[r2SCAN+rVV10] wurtzite-type GaN(0001) capacitor with N-terminated NbN(111) electrodes at zero bias, 8 cation planes thick, rock-salt NbN strained to fit the film, abrupt single-domain model, at the interface that the polarization points toward (remark: not checked against measurements): number of contacts per unit area between film Ga and electrode N atoms = 11.4 per nm², shortest distance from a film gallium atom to an electrode nitrogen atom = 1.94 Å, average length of interfacial contacts between Ga atoms of the film and N atoms of the electrode = 1.94 Å
[harmonic transition-state theory on r2SCAN+rVV10//rev-vdW-DF2] the reaction CCN* → C2* + N* on Si-terminated CoSi2(111) (remark: the same calculation in rev-vdW-DF2 missed its lab check on barriers; the surface itself rearranges): base-10 logarithm of the forward reaction rate constant in s⁻¹ at 200 °C = 1.0, base-10 logarithm of the forward reaction rate constant in s⁻¹ at 300 °C = 3.0, base-10 logarithm of the forward reaction rate constant in s⁻¹ at 400 °C = 4.4, log10 of the reverse reaction rate per site in s⁻¹ at unit coverages and 300 °C = 8.3